{"compound": "monoclinic Sc5YN6", "space_group": "C2/m, No. 12", "system": "(100) surface, 20.6-Å-thick slab", "method": "PBE", "work function [eV]": 3.79}
{"compound": "tetragonal potassium tetrafluoroaluminate", "space_group": "I-4m2, No. 119", "system": "(100) surface, 18.3-Å-thick slab", "method": "PBE+D3(BJ)", "electron affinity [eV]": 2.46}
{"compound": "Ti2GaAl", "space_group": "Pmmm", "system": "(110) surface, 9.3 Å film", "method": "PET-MAD-S 1.6 (machine-learned potential)", "surface energy [J/m²]": 1.84}
{"compound": "rhombohedral Cd2BeMg2Te5", "space_group": "R3m, No. 160", "method": "PBE", "lattice constant a [Å]": 4.505, "lattice constant c [Å]": 55.93, "density [g/cm³]": 4.664, "mean distance to the nearest neighbour [Å]": 2.720, "shortest distance between two atoms [Å]": 2.445}
{"compound": "GeSi3C3Sn", "space_group": "P3m1", "system": "(11-20) surface, 8.4 Å film", "method": "optB88-vdW", "density of states within about 0.2 eV of the Fermi level [states/eV per atom]": 0.225}
{"compound": "GeSn3Si2N8", "space_group": "Pm", "method": "PET-OMat-S (machine-learned potential)", "shear modulus (Hill average) [GPa]": 52.52, "Young's modulus (Hill average) [GPa]": 140.7, "highest zone-centre vibration of the computed cell [cm⁻¹]": 932.0, "energy of mixing from GeSi5N8 and GeSn5N8 in the Pm structure [meV/atom]": 66.78, "Poisson's ratio (Hill average)": 0.339, "Vickers hardness (empirical estimate) [GPa]": 7.930}
{"compound": "tetragonal VTiO4", "space_group": "P-42_1m, No. 113", "method": "PBEsol", "volume [Å³ per atom]": 10.0}
{"compound": "orthorhombic Pt2Ge3", "space_group": "Pnma, No. 62", "system": "(100) surface, 8.2-Å-thick slab", "method": "PBEsol", "density of states within about 0.2 eV of the Fermi level [states/eV per atom]": 0.594}
{"compound": "trigonal NiAs2O6", "space_group": "P-31m, No. 162", "system": "(11-20) surface, 4.9-Å-thick slab", "method": "SevenNet-0 (machine-learned potential)", "surface energy [J/m²]": 0.88}
{"compound": "rock-salt magnesium sulfide", "space_group": "Fm-3m, No. 225", "system": "(001) surface, 7.8-Å-thick slab", "method": "r²SCAN", "ionization potential [eV]": 5.84}
{"compound": "HfTe2", "space_group": "P-3m1", "system": "sheet, 2 layers", "method": "PBE+D3(BJ)", "cleavage energy [J/m²]": 0.54}
{"compound": "LaAg2Mg", "system": "(110)-oriented slab, film thickness ~10 Å, plane indexed on the ordered lattice, Pb replacing the outermost La atoms", "method": "RPBE", "calculated band gap [eV]": 0.00}